Computed values

cubic RbPdCrF6 (space group F-43m) by HSE06 -> magnetic moment 0.56 μB/atom
tetragonal TlFeS2 (space group I-42d) by r2SCAN -> magnetic moment 0.00 μB/atom
Ce3TiBi5 (space group P63/mcm) by r²SCAN+rVV10 (remark: the magnetic order is undecided) -> magnetic moment 0.35 μB/atom
orthorhombic Ti7Rh2B10 (space group Cmmm) by PBE -> magnetic moment 0.00 μB/atom
LuRuGe (space group Pnma) by r2SCAN -> magnetic moment 0.00 μB/atom
hexagonal SrAlSi (space group P6_3/mmc) by r2SCAN -> magnetic moment 0.00 μB/atom
orthorhombic CuAlSnS4 (space group Imma) by r2SCAN -> magnetic moment 0.00 μB/atom
orthorhombic Mn3Cd3As2Te3 (space group Imm2) by r²SCAN+rVV10 (remark: the magnetic order is undecided) -> magnetic moment 0.45 μB/atom
rhombohedral Co4AlSi3 (space group R3) by PBE -> magnetic moment 0.12 μB/atom
LiFeCoGe (space group I-4m2) by r2SCAN -> magnetic moment 0.00 μB/atom
rhombohedral Ca8Sc2Pd30Ge5 (space group R-3m) by r2SCAN -> magnetic moment 0.00 μB/atom
tetragonal KBaTe4 (space group I422) by r2SCAN -> magnetic moment 0.00 μB/atom